Computed values

With r2SCAN+rVV10, we obtain for wurtzite Zn0.67Mg0.33O with La on 8.33% of the cation sites and compensating vacancies on 4.17% of the cation sites (stress-free, one quasi-random Zn26Mg16La4O48 cell) (remark: not checked against measurements) a k_t² of 11.7 %. Calculations on wurtzite-type Al₀.₇₅Sc₀.₂₅N doped with silicon on 2.08% of the cation sites and carbon on 2.08% of the anion sites (fully relaxed Al₃₅Sc₁₂SiCN₄₇ supercell, one special quasi-random structure) with r2SCAN (remark: the same calculation in r2SCAN+rVV10 missed its lab check) yield a k_t² of 15.7 %. Calculations on ZnO (wurtzite), Be content 8.33% of cation sites ((0001) film, biaxial strain ε = 0%, one quasi-random cation arrangement in a Zn₄₄Be₄O₄₈ cell) with r2SCAN (remark: not checked against measurements) yield a k_t² of 7.0 %. Calculations on wurtzite AlN with In on 16.7% of the cation sites and Gd on 16.7% of the cation sites (stress-free, one quasi-random Al32In8Gd8N48 cell) with PBEsol (remark: the same calculation in r2SCAN+rVV10 missed its lab check) yield a k_t² of 7.7 %. Calculations on wurtzite GaN with B on 20.8% of the cation sites (stress-free, one quasi-random Ga38B10N48 cell) with HSE06 (remark: not checked against measurements; functionals disagree widely) yield a k_t² of 0.1 %. With r2SCAN, we obtain for selenium-substituted Zn₀.₆₇Mg₀.₃₃O in the wurtzite structure at an anion-site concentration of 8.33% (fully relaxed Zn₃₂Mg₁₆O₄₄Se₄ supercell, one special quasi-random structure) (remark: not checked against measurements) a k_t² of 10.1 %. With LDA, we obtain for wurtzite AlN with 8.33% Ca and 8.33% Si on the cation sublattice ((0001) film, biaxial strain ε = +1%, one quasi-random cation arrangement in an Al₄₀Ca₄Si₄N₄₈ cell) (remark: the same calculation in r2SCAN+rVV10 missed its lab check) a k_t² of 11.2 %. Calculations on wurtzite AlN with In on 8.33% of the cation sites (stress-free, one quasi-random Al44In4N48 cell) with r2SCAN (remark: the same calculation in r2SCAN+rVV10 missed its lab check) yield a k_t² of 5.9 %.